Formula; Space group; System; Functional; Remark; Result
ordered Mg₀.₅Zn₀.₅O; No. 122; at 600 K; r2SCAN; -; "heat-carrier mean free path (median) 51 nm; thermal-conductivity-weighted median phonon group velocity 3.7 km/s; median lifetime of heat-carrying phonons 12 ps"
NbMnF₆; No. 225; -; r²SCAN+U; "has imaginary modes; without LO-TO splitting"; highest optical phonon frequency at Γ 652 cm^-1
Ge₂Sb₂Se₅; No. 164; p-type carriers; r²SCAN+SOC; The undoped crystal's own electrons and holes change the coefficient by 10 μV/K or more up to 10²⁰ per cm³ at 300 K, up to 10²⁰ at 600 K and up to 10²⁰ at 900 K, and the second set's often at heavier doping and lower temperature too. Those values, of which some even have their sign reversed, hang on the overlap, and on giving electrons and holes the same relaxation time. r2SCAN can close a real gap. HSE06 gives these bands no gap; "S (300 K, doping 1e+18 cm⁻³) -2 uV/K; S (300 K, doping 1e+19 cm⁻³) 4 uV/K; S (300 K, doping 1e+20 cm⁻³) 48 uV/K; S (300 K, doping 1e+21 cm⁻³) 12 uV/K"
Pt₃Cs₂S₄; No. 69; -; r²SCAN+rVV10; -; "one-dimensional rms displacement of Cs atoms at 298 K 0.152 Å; one-dimensional rms displacement of Pt atoms at 298 K 0.120 Å; one-dimensional rms displacement of S atoms at 298 K 0.130 Å"